crystal & case & functional & remark & core-level Ga 2p3/2 binding-energy shift (relative to Ga bonded to 3 C in gaseous GaEt3) [eV] \\
\hline
clean amorphous InGaZnO4 surface & Ga atom (bonded to 2 C, and to O of the surface) of intact adsorbed GaEt3, adsorbed at an areal density of 0.86/nm² & HSE06 ΔSCF on r2SCAN+rVV10 geometries & not checked against measurements; one small patch, and a learned potential made the glass; partly dissociated, with a bond stretched by over 18%; at best metastable, as a reacted form is lower & 0.29 \\